DFT results

With rVV10, we obtain for ReMoW2S8 (space group P3m1) a cell parameter a of 3.222 Å, a c-axis lattice parameter of 24.73 Å, a density ρ of 6.769 g/cm3 and a nearest-neighbor distance averaged over all atoms of 2.436 Å. Calculations on NiAs-type MoN (space group P63/mmc) (shear strain of +2.25% between the [1-100] and [11-20] directions) with PBEsol yield an average DOS within approximately ±0.2 eV of the Fermi level of 0.473 states/eV per atom, an avg. Fermi velocity vF of 6.982 10⁵ m/s, a strain energy per atom of 3.200 meV per atom and a σ_shear of 4.733 GPa. With LDA, we obtain for TaAlSn2O6 (space group P4/mmm) (remark: doubtful) a mean clamped-ion dielectric constant of 7.635. With GFN1-xTB (tight binding), we obtain for SnSi (space group Pmma) (-2% (010) biaxial strain) a volume of 26.7 Å3/atom.